Computed values

[r2SCAN+rVV10] IrSiTe (Pbca): E_f = -0.6 eV per atom
[r2SCAN meta-GGA] ZrNb₅C₆ (C2/m): E_f = -0.7 eV per atom
[r2SCAN meta-GGA] In₁₇RuWMo₂O₃₆ (P1): largest local moment = 1.16 μB, saturation magnetization = 0.05 T
[GGA-PBEsol] Sc5Ir4Sn (P4/m): E_f = -0.9 eV per atom
[DD-RSH-CAM with spin-orbit coupling] Al4SeS3 (P63/mmc): calculated band gap = 2.5 eV
[r2SCAN+rVV10] KSn₂Sb₂ (R3̄m), metal: K, role: anode: average potential for potassium uptake down to 0.05 V = 0.65 V, specific capacity for potassium down to 0.05 V = 361 mAh/g, ΔV/V0 after K uptake to a lower cutoff of 0.05 V = 197 %
[the study of adsorption in the RPA (on RPBE's orbitals and structures)] Ni₃InAs (Pbcm), (100) surface: RPA energy of atop CO relative to its most stable non-atop site = -0.22 eV
[r2SCAN meta-GGA] Zn₆As₃Br₂Cl (I2₁2₁2₁), (106) surface: surface energy γ = 0.4 J m-2
[r2SCAN meta-GGA] BaScSiO₄F (C2/c): net spin moment = 0.0 Bohr magnetons per atom
[vdW-DF-cx] LiSmSi (Pnma): V/N = 20 Å³/atom
[r2SCAN meta-GGA] CaSiAs2 (I-42d): E_f = -0.7 eV per atom
[HSE06 with spin-orbit coupling where it matters, over all directions] pseudowollastonite-type barium germanate (C2/c), carriers: electrons: electron effective mass m* = 0.46 m_0